Compound & Case & Theory & Remark & ⁷¹Ga quadrupole coupling C_Q (eQV_zz/h) [MHz] & Electric field gradient asymmetry parameter \\
\hline
amorphous InGaZnO$_4$ cooled from the melt at 3 K/ps & Ga atom (bonded to 4 O; 3.55 Å from the defect) (the higher in coupling of 2 such) at interstitial H (charge +1; as a hydroxyl; nearest metals Zn at 2.4 Å, In at 2.7 Å, Zn at 2.9 Å, Ga at 3.0 Å and Zn at 3.0 Å) & r2SCAN meta-GGA & such values missed their lab check; a learned potential made the glass; includes a lasting rearrangement of the glass & 22.9 & 0.69 \\